C22H46N6S2 (P-1) / r2SCAN+rVV10 / elastic constant (C24) 1.3 GPa / elastic constant (C25) 2.9 GPa / elastic constant (C26) 0.9 GPa / elastic constant (C34) 3.9 GPa / elastic constant (C35) -0.1 GPa / elastic constant (C36) 0.5 GPa
Ba3MnTi2O9 (P-3m1) / r2SCAN+U / elastic constant (C11) 345 GPa / elastic constant (C12) 99.7 GPa / elastic constant (C13) 85.8 GPa / elastic constant (C33) 358 GPa / elastic constant (C44) 109 GPa / elastic constant (C14) 19.2 GPa